Simulation summary

At the PBEsol level, MgSn4Se5 (I4/m) shows a formation enthalpy of -0.6 eV/atom.